## hexagonal LaGe2 [P6/mmm]
DFT (PBE) results
density: 6.43 g/cc
decomposition energy (negative if stable): 39 meV/atom
E_coh per atom: 4.55 eV/atom
D(E_F): 0.70 per eV per atom
measured: LaGe2 (α-ThSi2 type, I41/amd): density = 7.059 g/cm³ (pycnometric)

## orthorhombic WReRh [Ama2]
r2SCAN meta-GGA results
density: 17.76 g/cc
decomposition energy (negative if stable): 155 meV/atom
E_coh per atom: 6.99 eV/atom
D(E_F): 0.86 per eV per atom

## trigonal TiNb2MoC4 [P3m1]
r2SCAN meta-GGA results
density: 7.34 g/cc
decomposition energy (negative if stable): 30 meV/atom
E_coh per atom: 7.29 eV/atom
D(E_F): 0.20 per eV per atom

## cubic VFeIrBe [F-43m]
r2SCAN meta-GGA results
density: 11.26 g/cc
E_coh per atom: 5.47 eV/atom
D(E_F): 0.06 per eV per atom